Simulation summary

Within GGA-PBEsol, NaLiZnSe2 [C2/m] is found to have a ΔE_f of -1.0 eV/atom. Within r2SCAN+SOC, PdF3 [P321, #150] (remark: doubtful: it includes the strain energy of another functional's geometry) is found to have a ΔE_f of -1.4 eV/atom. Experimentally, Pd2F6 (R-3) has a formation enthalpy of -967.4 kJ/mol, or -1.253 eV/atom (298.15 K, fluorine bomb calorimetry). Within mBEEF, Sr3TaNbO8 [R3m, #160] is found to have a ΔE_f of -3.2 eV/atom. H3GaNF3 [Aem2] was studied in SevenNet-l3i5 (machine-learned potential), where its ΔE_f equals -1.6 eV/atom. Within HSE06 hybrid DFT, Pb4SnSe2Te3 [Cm, #8] is found to have a ΔE_f of -0.5 eV/atom. Ag6SiGeTe8 [Pm, #6] was studied in GGA-PBEsol, where its ΔE_f equals 0.0 eV/atom. Pd2SnSe3 [P-3m1] was studied in r2SCAN+SOC (remark: doubtful: it includes the strain energy of another functional's geometry), where its ΔE_f equals -0.4 eV/atom. Within PET-OMAD-S+D3(BJ) (machine-learned potential), BaAgBiS3 [P21/m] is found to have a ΔE_f of -1.0 eV/atom. RhPdZnGa [F-43m, #216] was studied in GGA-PBEsol, where its ΔE_f equals -0.6 eV/atom. Within r2SCAN meta-GGA, CaAsP2 [P-1, #2] is found to have a ΔE_f of -0.7 eV/atom. MoIr4Rh2Ga [P4/mmm, #123] was studied in PET-MAD-S 1.6 (machine-learned potential), where its ΔE_f equals -0.3 eV/atom. Within MS1, LaSe2 [P2_1/c, #14] (remark: doubtful: it includes the strain energy of another functional's geometry) is found to have a ΔE_f of -1.9 eV/atom. Within GGA-PBEsol, Hf3ZrO8 [Pm, #6] is found to have a ΔE_f of -3.6 eV/atom. NbAu2Zn3 [P4/mmm, #123] was studied in HSE06 hybrid DFT (remark: doubtful: it includes the strain energy of another functional's geometry), where its ΔE_f equals -0.2 eV/atom. Within SCAN, β-OsP4 [P-1, #2] (remark: doubtful: it includes the strain energy of another functional's geometry) is found to have a ΔE_f of -0.5 eV/atom. Within r2SCAN meta-GGA, Pt7Ag5 [P2/m] is found to have a ΔE_f of 0.0 eV/atom. Within MS0, CdZn3S4 [Pmn21] (remark: doubtful: it includes the strain energy of another functional's geometry) is found to have a ΔE_f of -0.8 eV/atom. CaGe3 [I4/mmm, #139] was studied in GGA-PBEsol, where its ΔE_f equals -0.3 eV/atom. BaNi3Ga2 [P-1, #2] was studied in GGA-PBEsol, where its ΔE_f equals -0.3 eV/atom. Ta2ReS5Se [Cm] was studied in rVV10, where its ΔE_f equals -1.0 eV/atom. Pt5Sn [C2/m] was studied in MACE-MPA-0 (machine-learned potential), where its ΔE_f equals -0.2 eV/atom. Within r2SCAN meta-GGA, Pb2Bi2AsPO10 [P1, #1] is found to have a ΔE_f of -1.7 eV/atom. Within GGA-PBEsol, Ba3Hf3AsP5 [Cm, #8] is found to have a ΔE_f of -1.2 eV/atom. RbNaSe [P4/nmm] was studied in LAK (remark: doubtful: it includes the strain energy of another functional's geometry), where its ΔE_f equals -1.3 eV/atom. Within GGA-PBEsol, WMoSiGe3 [Cm] is found to have a ΔE_f of -0.2 eV/atom. Cr2Pd3Pt5 [Pm, #6] was studied in r2SCAN meta-GGA (remark: not the ground state), where its ΔE_f equals -0.2 eV/atom. MnFe2Pt [I4/mmm] was studied in r2SCAN meta-GGA (remark: not the ground state; doubtful: it includes the strain energy of another functional's geometry), where its ΔE_f equals -0.2 eV/atom. HfZrNi12Sb2 [I4/mmm, #139] was studied in r2SCAN meta-GGA, where its ΔE_f equals -0.3 eV/atom. Within GGA-PBEsol, Cs2Tl3I2Br3 [C2/m] is found to have a ΔE_f of -1.2 eV/atom. Within r2SCAN meta-GGA, NbNi4Al5 [P4/mmm, #123] is found to have a ΔE_f of -0.6 eV/atom. LaRuSi2 [P2_1/m, #11] was studied in rVV10 (remark: doubtful: it includes the strain energy of another functional's geometry), where its ΔE_f equals -0.7 eV/atom. Within r2SCAN meta-GGA, Ni4S [P-421c] is found to have a ΔE_f of -0.1 eV/atom.